First-principles data

| Compound | Symmetry | Case | Functional | Remark | Substitution energy [eV] |
|---|---|---|---|---|---|
| strontium disilicide | P4332, #212 | Al-on-Si substitution, 1 of 16 replaced | PBEsol | doubtful | 0.21 |